DFT results

| crystal | space group | method | result |
|---|---|---|---|
| BeLuRbS3 | No. 63 | r2SCAN meta-GGA | magnitude of e²qQ/h at the Lu site 899 MHz; highest zero-field quadrupole resonance frequency of the Lu nuclei 192 MHz; main component Vzz of the EFG tensor at Be -0.42 ×10²¹ V/m²; EFG asymmetry parameter η at the Be site 0.42; magnitude of e²qQ/h at the Be site 0.532 MHz; highest zero-field quadrupole resonance frequency of the Be nuclei 0.274 MHz |
| HfYBa2O6 | No. 225 | r2SCAN meta-GGA | N_5d(EF) of Ba in states/(eV·Ba atom) 0.045; N_4d(EF) of Y in states/(eV·Y atom) 0.025; N_5d(EF) of Hf in states/(eV·Hf atom) 0.012; N_2p(EF) of O in states/(eV·O atom) 0.84 |